Calculated properties

Calculations on WGe (P4/nmm) with r²SCAN yield a DOS within ~0.2 eV of EF of 0.188 states/eV per atom and an average vF of 4.569 10⁵ m/s.